Simulation summary

Mo at the (20-21)[1-210] symmetric tilt grain boundary of hcp Ru, one solute per 0.72 nm² of boundary area
functional: RPBE
remark: the same calculation in r2SCAN missed its lab check
solute binding energy at the most stable site relative to a substitutional site in bulk Ru, negative if bound: -0.19 eV

interfacial Ta in the Ru(0001)/Ti-TiN(111) coincidence interface (Ti-terminated TiN), substitution at the most compressed Ru site, coverage one solute per 1.01 nm², 16 and 13 surface cells matched, relative rotation 13.9°, TiN strained 0.3% and 0.3%
functional: r2SCAN
remark: not checked against measurements; an idealized interface, with no sites tried inside the TiN
impurity segregation energy with respect to the substitutional position in bulk Ru (negative = attractive): 0.03 eV

Si segregated to the coincidence interface between Ru(0001) and O-terminated alpha-quartz SiO2(0001), 0.82 nm² of interface per solute atom, surface cell ratio 13:4, relative rotation 13.9°, residual SiO2 strain -0.9% / -0.9%
functional: RPBE
remark: not checked against measurements; an idealized interface, with no sites tried inside the SiO2; a lower, rearranged form isn't counted
solute binding energy at the most stable site relative to a substitutional site in bulk Ru, negative if bound: -1.54 eV

Mn at the coincidence interface between Ru(0001) and β-Si3N4(0001), substituting at the most open Ru lattice site, areal density one solute per 1.58 nm², 25:3 cell matching, rotation angle 30°, Si3N4 in-plane strains of 2.6% and 2.6%
functional: r2SCAN
remark: not checked against measurements; an idealized interface, with no sites tried inside the Si3N4
impurity segregation energy with respect to the substitutional position in bulk Ru (negative = attractive): -0.75 eV